DFT results

Calculations on the reaction O-H* + Hf(MeCp)2Me(OMe) → O-Hf(MeCp)2(OMe)* + CH4 (Hf(MeCp)2Me(OMe) = methoxo(methyl)bis(methylcyclopentadienyl)hafnium) at a full inhibitor layer of bis(dimethylamino)dimethylsilane (bound by SiMe2(NMe2)2 + H* → SiC4H12N* + C2H7N; 2.1 per nm²) on amorphous SiO$_2$ with 4.1×10¹⁴ OH/cm² (1.45 nm² cell) with r2SCAN+rVV10 (remark: not checked against measurements; one patch of a glass that a learned potential made; the slab has a lower form) yield an apparent barrier (transition state vs. separated reactants) of 0.60 eV, a barrier height measured from the adsorbed state of 1.52 eV, a transition-state destabilization by the inhibitor (positive if raised), inhibited minus uninhibited surface at their respective best sites of 1.33 eV, an energy of the adsorbed products relative to the separated reactants of -0.26 eV and a reaction energy to the fully separated products, referenced to the separated reactants of -1.00 eV. With HSE06 on r2SCAN geometries, we obtain for a Zn atom (bonded to 4 O; 3.87 Å from the defect) at an O vacancy (charge 0; the missing O was bonded to 1 In, 2 Ga and 1 Zn; nearest metals In at 1.2 Å, Ga at 1.7 Å, Ga at 2.3 Å, Zn at 2.6 Å and In at 3.6 Å) in a-InGaZnO$_4$ model prepared by cooling at 270 K/ps (remark: such values missed their lab check; a learned potential made the glass) an electric quadrupole interaction constant C_Q(⁶⁷Zn) of 30.8 MHz.